Simulation summary

Calculations on a surface Si atom (bonded to O and 2 C, and to O of the adsorbate; 1.4 Å below the adsorbate-free surface's top heavy atom) beside reacted acetylacetone (enol) (turned into C6H11O2 (with CH3 from the slab, on Si)) on α-cristobalite SiO2(101) with OSiMe3 and OH coverages of 2.4 and 2.4 nm⁻² (coverage 0.61 per nm²) with r2SCAN+rVV10 (remark: one of several forms of this termination; other products may be lower) yield a length of the Si–O bond of 1.65 Å, a length of the Si–C bond of 1.85 Å and a Si–O bond length to the adsorbate of 1.64 Å.
With r2SCAN+rVV10, we obtain for a Si atom (in C2H7OSi; bonded to O and 2 C, and to O of the surface) of reacted SiMe3(OH) (split into C2H7OSi (on Al and O) and CH3 (on Al)) on pristine α-Al2O3(0001) (coverage 0.73 per nm²) (remark: other products may be lower) a length of the Si–O bond of 1.77 Å, a length of the shortest silicon–carbon bond of 1.85 Å, a maximum Si–C bond length of 1.86 Å, a Si–O bond length to the surface of 1.67 Å and a height h above the top non-H atom of the adsorbate-free slab of 1.9 Å.